DFT results

Calculations on the reaction Ti(NMe2)4 → Ti(NMe2)3* + NMe2* (Ti(NMe2)4 = tetrakis(dimethylamido)titanium) at a full inhibitor layer of (dimethylamino)trimethylsilane (bound by SiMe3(NMe2) → SiC5H14N* + ½ H2; 1.9 per nm²) on bare Ru(0001) surface (in-plane cell area 1.57 nm², pressure of the gas 10 Pa) with transition-state theory on r2SCAN+rVV10 (remark: not checked against measurements; from a constrained structure, not a true saddle; the inhibitors move aside, over an unknown barrier; the top may be a constrained point on the way into the layer; with estimated vibrations) yield a log10 of the attempt frequency for reaction from the adsorbed state in s⁻¹ at 250 °C of 8.5 and a log k (base 10, k in s⁻¹) for the surface reaction from the adsorbed state at 250 °C of -0.7.
With transition-state theory on r2SCAN+rVV10, we obtain for the reaction O-H* + SiH(NMe2)3 → O-Si(NMe2)3* + H2 (SiH(NMe2)3 = tris(dimethylamino)silane) on amorphous SiO2 with 4.1 OH per nm² (1.45 nm² cell, gas at 10 Pa) (remark: this method missed its lab check on sticking probabilities; one patch of a glass that a learned potential made; the slab has a lower form; with estimated vibrations) a log10 of the attempt frequency for reaction from the adsorbed state in s⁻¹ at 250 °C of 12.4 and a log k (base 10, k in s⁻¹) for the surface reaction from the adsorbed state at 250 °C of -3.1.
With transition-state theory on r2SCAN+rVV10, we obtain for the reaction nPrCOOH → C4H7O2* + H* (by O-H scission; nPrCOOH = butanoic acid) on amorphous Al₂O₃ with 7.2 OH per 100 Å² of surface (in-plane cell area 1.11 nm², pressure of the gas 10 Pa) (remark: this method missed its lab check on sticking probabilities; one patch of a glass that a learned potential made; the slab has a lower form; with estimated vibrations) a log10 of the attempt frequency for reaction from the adsorbed state in s⁻¹ at 250 °C of 13.1 and a log k (base 10, k in s⁻¹) for the surface reaction from the adsorbed state at 250 °C of 10.6.
With transition-state theory on r2SCAN+rVV10, we obtain for the reaction Hf(NEtMe)4 → C12H31HfN4* + H* (by C-H scission; Hf(NEtMe)4 = tetrakis(ethylmethylamido)hafnium) at a full inhibitor layer of butylphosphonic acid (bound by BuPO3H2 → PC4H10O3* + ½ H2; 5.4 per nm²), less one molecule per cell, on bare W(110) surface (in-plane cell area 1.48 nm², pressure of the gas 10 Pa) (remark: not checked against measurements; a higher saddle may lie on the way; an unconfirmed saddle; the reference layer relaxed to a lower form; with estimated vibrations) a log10 of the attempt frequency for reaction from the adsorbed state in s⁻¹ at 250 °C of 9.4 and a log k (base 10, k in s⁻¹) for the surface reaction from the adsorbed state at 250 °C of -12.6.
With transition-state theory on r2SCAN+rVV10, we obtain for the reaction toluidine → C7H8N* + H* (by C-H scission, with the H going to the surface's N; toluidine = p-toluidine) on pristine (100) surface of TiN (in-plane cell area 1.16 nm², pressure of the gas 10 Pa) (remark: this method missed its lab check on sticking probabilities; with estimated vibrations) a log10 of the attempt frequency for reaction from the adsorbed state in s⁻¹ at 250 °C of 13.2 and a log k (base 10, k in s⁻¹) for the surface reaction from the adsorbed state at 250 °C of 2.0.
Calculations on the reaction [C4H10N]* + HfCl4 → Cl* + [C4H10N]HfCl3 at a full inhibitor layer of butylamine (bound by BuNH2 + OH* → C4H10N* + H2O; 4.2 per nm²), less one molecule per cell, on amorphous HfO₂ with 6.7 OH per 100 Å² of surface (in-plane cell area 1.19 nm², pressure of the gas 10 Pa) with transition-state theory on r2SCAN+rVV10 (remark: not checked against measurements; from a constrained structure, not a true saddle; one patch of a glass that a learned potential made; the constraint may raise the top; the products lie above the transition state; with estimated vibrations) yield a log10 of the attempt frequency for reaction from the adsorbed state in s⁻¹ at 250 °C of 13.1 and a log k (base 10, k in s⁻¹) for the surface reaction from the adsorbed state at 250 °C of 2.7.
With transition-state theory on r2SCAN+rVV10, we obtain for the reaction [C2H3O2]* + Hf(NO3)4 → NO3* + [C2H3O2]Hf(NO3)3 at a full inhibitor layer of acetic acid (bound by AcOH + NH2* → C2H3O2* + NH3; 4.3 per nm²) on amorphous Si₃N₄ with surface densities of 4.3 NH₂ and 4.3 NH per nm² (in-plane cell area 1.16 nm², pressure of the gas 10 Pa) (remark: not checked against measurements; from a constrained structure, not a true saddle; its edge-sharing tetrahedra may be unusually reactive; one patch of a glass that a learned potential made; the slab has a lower form; with estimated vibrations) a log10 of the attempt frequency for reaction from the adsorbed state in s⁻¹ at 250 °C of 13.1 and a log k (base 10, k in s⁻¹) for the surface reaction from the adsorbed state at 250 °C of -13.5.